When LiZnAlAs2 (P-4m2) is calculated with NEVPT2, the E(⁴T_1(F)) of Co²⁺ is 0.88 eV and the energy of the ⁴T_1(⁴P) absorption band of Co²⁺ is 2.36 eV. We ran NEVPT2 on CdFPSr (P4/nmm) and found that its E(⁴T_1(F)) of Co²⁺ is 0.85 eV and its energy of the ⁴T_1(⁴P) absorption band of Co²⁺ is 2.31 eV.